Simulation summary

Formula; Symmetry; System; Functional; Remark; Minimum Mg–N interatomic distance in charge state -1 [angstrom]; Displacement of Mg from the lattice site in charge state -1 [angstrom]; Minimum Mg–N interatomic distance in charge state -2 [angstrom]; Displacement of Mg from the lattice site in charge state -2 [angstrom]
Si2CN4; Aea2; point defect Mg_C; DD-RSH-CAM; this charge state isn't settled; 1.91; 1.52; 1.91; 1.11